Simulation summary

According to r2SCAN with HSE06 band edges, S on O's site in YAG (Y3Al5O12) (space group Ia-3d) (with the pure elements as reservoirs) (remark: not checked against measurements) has a midgap formation energy of 5.32 eV and an energetically most favorable charge state, Fermi level halfway between VBM and CBM of 0.00 e.
At the r2SCAN level, the F-43m SiGe host with carbon incorporated at 3.12% of the germanium lattice positions (7.3×10²⁰ cm⁻³) (ordered alloy, periodic array of neutral dopants, at the undoped r2SCAN lattice, site symmetry -43m) (remark: not checked against measurements) shows a mean C nearest-neighbour bond length of 2.033 Å, an off-site displacement of the carbon atom of 0.00 Å and an average first-nearest-neighbor (1NN) distance at the host site prior to substitution of 2.402 Å.
According to r2SCAN+rVV10, an unsupported 5-cation-layer (111) slab cleaved from ferroelectric o-Hf0.5Zr0.5O2 (Pca21) (polar axis c, Hf and Zr in alternate planes, with 1 × (OH⁻ added on the positive face and H⁺ added on the negative face) per 45 Å² cell) (remark: the same calculation in HSE06 missed its lab check; sensitive to the arrangement of H; the k-mesh can miss a band edge) has a bulk-based ionization potential (IP) of the positive polar face of 6.97 eV and a bulk-referenced ionization potential of the negatively polarized surface of 6.42 eV.
At the HSE06-D3(BJ)//r2SCAN+rVV10 with a CCSD(T) cluster correction level, the etch step (*O)SiF3 + HF(g) + NH3(g) → *OH + NH3(g) + SiF4(g) (HF breaking the last Si-O back bond, with NH3 as the proton's relay; once the site has reacted with 1 HF) on amorphous SiO2 with 4.1 F per nm² (at the Si that starts bonded to F at 1.56, F at 1.57, F at 1.57 and O at 1.61 Å, whose 1.61 Å bond breaks, 1.45 nm² cell) (remark: r2SCAN+rVV10 missed its lab check on barriers; a barrierless path may exist; a higher saddle may lie on the way; a lower adsorbed state, with the proton already passed, may exist; one patch of a glass that a learned potential made; one site of one small amorphous model; the saddle covers only a later part of the step; the surface is metastable, as it has a lower form) shows an activation energy E_a with respect to the adsorbed reactant state of 0.10 eV and a maximum energy increase from any state to any later state along the reaction path, counting desorption of 0.98 eV.
According to RPBE on r2SCAN geometries, Ti impurity in tetragonal MoSi2 (space group I4/mmm) (rich limits set by the pure elements or spontaneous vacancies, ignoring other compounds) (remark: not checked against measurements; may not be converged with the cell's size; this route is in doubt) has an equilibrium activation energy for diffusion by the interstitial mechanism, relative to its most stable site (Mo-rich limit) of 6.46 eV and an equilibrium activation energy for diffusion by the interstitial mechanism, relative to its most stable site (Si-rich limit) of 7.71 eV.
According to HISS + transition-state theory with r2SCAN prefactors, interstitial H in non-crystalline Ga2O3 (180-atom sample no. 2) (remark: a learned potential made the glass; the activation energy is too high, to judge by measurements) has a log10 D (cm²/s) at 100 °C, E_F at the CBM, with trapping in charge state -1 of -33.8, a log10 D (cm²/s) at 200 °C, E_F at the CBM, with trapping in charge state -1 of -26.8, a log10 D (cm²/s) at 300 °C, E_F at the CBM, with trapping in charge state -1 of -22.3 and a log10 D (cm²/s) at 400 °C, E_F at the CBM, with trapping in charge state -1 of -19.1.
According to r2SCAN-D4/SMD//B3LYP-D4, the aqueous Hf(OH)3-OHf(OH)3 + OH⁻ reaction (Hf–O cleavage, HfO2 cluster model) (2 further explicit waters, etchant at 1 mol/L, hydrolysis) (remark: this method missed its lab check; includes the metal's uptake of water; the metal may hold too few waters; forms with a further bridge, which can be much lower, were left out) has a ΔG of the reactant complex vs. separated reactants (25 °C) of -112.6 kJ mol⁻¹, a ΔG‡ (Hf–O cleavage, 25 °C, vs. separated reactants) of -62.1 kJ mol⁻¹ and a relative Gibbs energy of the post-reaction complex (25 °C, separated reactants as zero) of -72.1 kJ mol⁻¹.
According to r2SCAN+rVV10, MoO2Br2 adsorbed on a full inhibitor layer of butanethiol (bound by BuSH → C4H9S* + ½ H2; 5.6 per nm²) on pristine TiN(100) (1.78 nm² cell) (remark: the reference layer relaxed to a lower form) has a closest approach of the molecule's O to any inhibitor H atom of 2.49 Å, a precursor Mo height relative to the top of the undisturbed layer (highest heavy atom) of 3.1 Å and a total Bader charge of the adsorbed molecule of -0.22 e.
According to r2SCAN, one impact of a neutral 25 eV He atom on single-layer MoS2 nanosheet (incident along the normal, aimed at a point 0.1 Å from the highest Mo atom, on a line that passes 1.77 Å from S at the top and 1.80 Å from S at the top, slab at 0 K, at the moment of the greatest force on the projectile) (remark: not checked against measurements; one trajectory, not a mean) has a potential energy V (zero for the slab at rest with the projectile far away) of 24.01 eV.
According to RPBE//rev-vdW-DF2, SiCl3CH3* dissociation to CH3* + SiCl3* on NiSi2(111)-Si (remark: not checked against measurements) has a surface reaction energy ΔE, each adsorbate in its own cell of -0.48 eV.
At the HSE06 on r2SCAN geometries level, a Ga atom (bonded to 4 O at 1.80 to 1.92 Å) in amorphous indium gallium zinc oxide with an atomic ratio of In:Ga:Zn = 2:2:1 (defect-free, quenched sample 3) (remark: such values missed their lab check; a learned potential made the glass) shows a nuclear quadrupole coupling constant C_Q of ⁷¹Ga of 21.3 MHz.
At the rev-vdW-DF2 level, Rh(CH2CHCCH2) adsorbed on Rh(211) shows a q_ads (Bader) of -0.10 e, a work function change upon adsorption at one adsorbate per 1.07 nm² of -0.51 eV and a harmonic ν_max of the adsorbate of 3096 cm^-1.